Calculated properties

- Ba4Hf3O10(100) [I4/mmm], terminated by Ba4Hf3O10 over Ba4Hf3O10: r2SCAN Δz of surface Hf (positive away from the slab center) -0.13 Å, Δz of surface Ba (positive away from the slab center) -0.13 Å
- AgZnInSe3 [Cm], substitutional Sr impurity at the Ag site (Sr_Ag), defect formation energy minimized over growth conditions: r2SCAN+rVV10 with HSE06 band edges midgap formation energy 1.46 eV
- BiSb2Te3(0001) [P-3m1], terminated by Te over Bi: r2SCAN+rVV10 workfunction 4.55 eV
- Ca3InP3 [Pnma], substitutional Mg impurity at the In site (Mg_In), defect formation energy minimized over growth conditions: r2SCAN with HSE06 band edges formation energy at the VBM for charge state 0 0.84 eV, formation energy at the VBM for charge state -1 0.86 eV
- Ca2CrNbO6(010) [P21/c], terminated by 2 O over Ca, from the bulk band edges: HSE06 ionisation energy 6.73 eV
- perovskite caesium calcium fluoride, substitutional Ba impurity at the Cs site (Ba_Cs): r2SCAN with HSE06 band edges (remark: further charges may be stable) unpaired-electron count n_unp at a net charge of +1 0.00, unpaired-electron count n_unp at a net charge of 0 1
- CuAl2-type iron hemiboride(100), terminated by a half layer of B over Fe: r2SCAN workfunction 4.69 eV [lab value: Fe2B (I4/mcm): work function = 3.3 eV]
- Sr2GeO4 [P21/c], interstitial O, in the growth that favours it most: r2SCAN with HSE06 band edges midgap formation energy 2.07 eV
- beta-RuP4 [P-1], Se on P's site, site 2i at 0.18 0.16 0.78, in the growth that favours it most: r2SCAN with HSE06 band edges (remark: further charges may be stable) formation energy at the VBM for charge state +1 -0.13 eV, formation energy at the VBM for charge state 0 1.78 eV
- orthorhombic barium metagermanate, substitutional K impurity at the Ba site (K_Ba), defect formation energy minimized over growth conditions: r2SCAN with HSE06 band edges midgap formation energy 0.45 eV
- Ba4Ti11O26 [P1]: r2SCAN theoretical band gap 3.28 eV
- La2PtCuSn4(100) [Amm2], terminated by LaPtSn2 over LaCuSn2: r2SCAN workfunction 3.96 eV
- Ca2NbN3 [C2/c], missing N atom (v_N), Wyckoff position 8f (0.14, 0.44, 0.06): r2SCAN with HSE06 band edges (remark: further charges may be stable) emission bandwidth at 300 K for hole capture by a center of charge +1 0.46 eV
- Bi2WO6 [Pca21], Pb on Bi's site, site 4a at 0.02 0.08 0: r2SCAN with HSE06 band edges ZPL (e⁻ capture at q = 0) 2.36 eV, Franck–Condon shift for electron capture at charge 0 0.93 eV, average vibrational quantum for electron capture by a centre of charge 0 56 meV, lower-bound estimate of the Huang–Rhys parameter S for electron trapping in charge state 0 16.6, classical nonradiative multiphonon (NMP) barrier for electron capture in charge state 0 0.55 eV, emission peak energy for radiative electron capture in charge state 0 1.43 eV
- CaSnO3 [Pnma]: r2SCAN E above hull 0.0 meV atom⁻¹, atomisation energy per atom 5.27 eV atom⁻¹, density 5.55 g cm⁻³, ΔHf (incl. SOC) -2.495 eV atom⁻¹ [lab value: density = 5.572 g/cm³ (perovskite type, X-ray cell volume)]
- Zn2GaPN4 [I-4]: r2SCAN E above hull 12 meV atom⁻¹, atomisation energy per atom 4.14 eV atom⁻¹, density 5.63 g cm⁻³
- beta-Ga2O3 [C2/m], Ca on Ga's site next to Cl on O's site: PBE0 ε(+2/+1) − Ev 0.71 eV, ε(+1/0) − Ev 0.87 eV
- copper(I) dicyanamide (CuC2N3) [Cmcm], substitutional Cd impurity at the Cu site (Cd_Cu): DD-RSH-CAM ε(+1/0) − Ev 3.33 eV, donor ionization energy (+1/0) 1.45 eV, acceptor ionization energy (0/-1) 4.19 eV, Ec − ε(0/-1) 0.60 eV
- bilayer calcium ruthenate (Ca3Ru2O7) [P2/c], (010) surface, terminated by 2 O over 2 O and 2 Ca: r2SCAN Δz of surface O (positive away from the slab center) -0.10 Å
- C14H8N2O6U [P-1], (101) surface, ending in half a plane of O2H2 over 2 H, from the bulk band edges: r2SCAN+rVV10 ionisation energy 5.63 eV
- alpha-NaNH2 [Fddd], (001) surface, ending in Na over 2 H: r2SCAN surface energy 0.23 J/m^2
- ZnTe [F-43m], Cl on Te's site next to Cl on Te's site: HSE06 (remark: the host may rearrange around Cl_Te–Cl_Te(0)) pairing energy (positive means attraction) for neutral pair from neutral constituents 1.71 eV
- RuMo2Se4 [P-1], substitutional I impurity at the Se site (I_Se), 2i, frac. coords. 0.28 0.79 0.78, growth conditions minimizing the defect's E_form: r2SCAN with HSE06 band edges formation energy at the VBM for charge state +1 0.30 eV, formation energy at the VBM for charge state 0 1.18 eV
- Al2GeSe(101) [I-42d], terminated by a half layer of Se over Al: r2SCAN mean specific surface energy 0.93 J/m^2, mean surface stress (fxx + fyy)/2 (tension positive) 0.5 N/m